[rev-vdW-DF2] subsurface interstitial C under the stepped Rh(211) surface, 1.4 C atoms/nm², most stable site up to 2.15 Å deep: signed vertical distance of C above the clean slab's top atoms = -2.04 Å, shortest C–Rh distance = 1.97 Å, net charge on carbon (Bader partitioning) = -0.50 e
[rev-vdW-DF2] Sn substituting for Co at the coincidence interface of Si-terminated CoSi2(111) with two sheets of graphene, one solute atom per 1.10 nm², matched at 3:7 surface cells, rotated by 10.9°, graphene strained by 0.1% and 0.1% (remark: not checked against measurements; an idealized interface, with no sites tried inside the graphene): ΔE_seg for the lowest-energy segregation site, bulk CoSi2 substitutional reference (negative = attractive) = -2.59 eV
[a mean-field microkinetic model on rev-vdW-DF2 (worse than guessing on published processes)] thermal atomic layer deposition of CoSi2 on the Co/Si-terminated CoSi2(110) surface using Co(iPr-amd)_2 followed by SiH2Cl2, doses: 10 Pa for 2 s then 100 Pa for 10 s, with 5 s purges, iPr-amd: N,N'-diisopropylacetamidinate (remark: this model missed its lab check; the precursor already loosens a ligand as it lands; the model has no sink for the precursor's carbon, so any that stays limits growth; some by-products' volatility is assumed; no growth of CoSi2, with solid C favoured; that may be false, as this functional puts deposition too far uphill; not yet steady): net Co deposition per ALD cycle at 200 °C = 0.00 atoms/nm², net Si deposition per ALD cycle at 200 °C = 0.0055 atoms/nm², net Co deposition per ALD cycle at 300 °C = 0.00 atoms/nm², net Si deposition per ALD cycle at 300 °C = 0.0057 atoms/nm², net Co deposition per ALD cycle at 400 °C = 0.014 atoms/nm², net Si deposition per ALD cycle at 400 °C = 0.027 atoms/nm²
[LAK on r2SCAN geometries] GaSb (F-43m) with Ge on 3.12% of the Sb sites (5.5×10²⁰ cm⁻³), periodic array of neutral dopants, at the undoped r2SCAN+rVV10 lattice, no spin-orbit coupling (remark: the same calculation in HSE06 missed its lab check): calculated energy gap change due to doping, between the band edges of host character = -0.040 eV